MgMnP (space group P4/nmm), (100) surface, 9.3 Å film by DFT-r2SCAN → net moment 1.06 μB/atom
triclinic In₂GaAs₂Sb (space group P1, #1), zinc-for-gallium substitution (next to 3 As and 1 Sb), substituted fraction x = 1/6 by DFT-PBEsol → substitution energy 0.42 eV
tetragonal HfZr₄Zn (space group P4/mmm, #123), (110)-oriented surface, 6.6 Å thick film by DFT-PBEsol → work function 3.99 eV
tetragonal TaNb₁₄Mo (space group P4/mmm, #123), neutral vacancy on the niobium sublattice (site 5 of 5), 32-atom supercell, referenced to the pure elements by DFT-r2SCAN → defect formation energy 2.95 eV
HfGeO4 (space group I41/a), Cu substituting for Ge, 1 in 4 by r²SCAN+rVV10 → net spin moment of the cell 1 μB, largest spin moment on one atom 0.375 μB
4H-silver(I) iodide (space group P6₃mc, #186) by rVV10 → calculated band gap 1.19 eV; vs observed: AgI (phase not stated): band gap 2.8 eV (298 K)
cubic IrSn₂ (space group Fm3̄m, #225), germanium-for-tin substitution, 6.25% Ge-doped by DFT-r2SCAN → lattice constant a 6.338 Å, mean distance from the doped site to its 4 nearest neighbours 2.680 Å, change in volume per atom -1.406 %
trigonal RhPt₄Cu₇ (space group P3̄m1, #164) by WC → density of states within about 0.4 eV of the Fermi level 0.572 states/eV per atom
W2Mo3S2Se8, V substituting for Mo (site 3 of 3) in a sheet, 1 in 6 by DFT-PBEsol (remark: doubtful) → net spin moment of the cell 0.325 μB, largest spin moment on one atom 0.101 μB
Li2MgBr4 (space group Cmmm), Zn substituting for Mg, 1 in 8 by DD-RSH-CAM → calculated widest gap near the Fermi level 6.950 eV, calculated gap between filled and empty levels 6.950 eV
SrBeAsH (space group P3m1), (11-20) surface, 5.9 Å film by DFT (LDA) → electron affinity 3.31 eV
orthorhombic ordered Ba₀.₅Sr₀.₅AuSn (space group Imm2, #44) by vdW-DF2 (remark: doubtful: it includes the strain energy of another functional's geometry) → energy of mixing from BaAuSn and SrAuSn in the P63/mmc structure 9.002 meV/atom
monoclinic Nb₄GeSe₈ (space group C2/m, #12) by rVV10 → calculated band gap 0.00 eV
tetragonal Y₅SnS₄ (space group I4/m, #87), (100)-oriented surface, 13.3 Å thick film by DFT-PBEsol → surface energy 0.86 J/m2
triclinic La₃Zn₈GaIn₃ (space group P1, #1), pair in the far arrangement by DFT-r2SCAN → shortest distance between the two Ga atoms 4.439 Å
orthorhombic CoPt₂Ni (space group Pmm2, #25) by DFT-PBEsol → energy of formation -0.04 eV/atom
monoclinic LaBiO₄ (space group P2₁/c, #14), hafnium-for-bismuth substitution, substituted fraction x = 1/4 by optB88-vdW → net spin moment of the cell 0.974 μB, largest spin moment on one atom 0.129 μB
SrB₂C₂, (100)-oriented film, ~8 Å thick ({110} of the parent tetragonal lattice) by DFT (LDA) → electron affinity 3.84 eV
orthorhombic Sr₂Ir₄SnSb₃ (space group C222, #21), cadmium-for-antimony substitution (5-fold site), substituted fraction x = 1/9 by DFT-HSE06 → density of states within about 0.4 eV of the Fermi level 0.403 states/eV per atom
monoclinic Ca₂ScBiO₆ (space group P2₁/c, #14), (010)-oriented surface, 11.5 Å thick film by DFT (LDA) → electron affinity 4.94 eV
rhombohedral RuPt (space group R3̄m, #166), (112̄0)-oriented surface, 6.8 Å thick film by MS-PBEl → density of states within about 0.2 eV of the Fermi level 1.601 states/eV per atom
Nb2IrPd, (110) film, about 8 Å thick, with V for the outermost Nb by DFT-PBEsol → work function 4.44 eV
HfZr2Ru3Co3Al3 (space group Imm2) by DFT-HSE06 → energy of mixing from HfRuCoAl and ZrRuCoAl in the F-43m structure 0.114 meV/atom
trigonal Ta₂TiSi₃C₆ (space group P3m1, #156), nitrogen-for-carbon substitution (site 5 of 6), substituted fraction x = 1/18 by PET-OMAD-S (machine-learned potential) → substitution energy -1.91 eV
orthorhombic MgY₂Rh₄P₃ (space group C222, #21) by DFT-HSE06 → density of states within about 0.4 eV of the Fermi level 0.297 states/eV per atom
Co4Ni3Ag (space group P2/m), neutral Ni vacancy (next to 2 Ag, 7 Co and 3 Ni), 32-atom cell, from the pure elements by DFT-r2SCAN → defect formation energy 1.42 eV
tetragonal uranium dibismuthide (UBi₂) (space group P4/nmm, #129), (001)-oriented surface, 8.8 Å thick film by DFT-HSE06 (remark: not the ground state; doubtful: it includes the strain energy of another functional's geometry) → surface energy 0.45 J/m2
tetragonal Mg₆GaSn (space group P4/mmm, #123), aluminum-for-tin substitution, substituted fraction x = 1/8 by DFT-r2SCAN → density of states within about 0.4 eV of the Fermi level 0.343 states/eV per atom
orthorhombic Nb₈Ir (space group Fmmm, #69), (001)-oriented surface, 13.7 Å thick film by DFT-PBEsol → work function 4.63 eV
LaIrNi2 (space group R3m), (11-20) surface, 4.2 Å film by PBEsol+DMFT → largest lasting moment of a d shell in the paramagnet 0.500 μB, largest instantaneous moment of a d shell 1.052 μB, mass enhancement of the quasiparticles 2.054
orthorhombic Ru₂NiAg (space group Cmmm, #65), copper-for-silver substitution, substituted fraction x = 1/9 by MS-PBEl → density of states within about 0.4 eV of the Fermi level 1.283 states/eV per atom
NaPdPS4 (space group Fmmm) by DFT-PBEsol → calculated widest gap near the Fermi level 1.063 eV, calculated gap between filled and empty levels 1.063 eV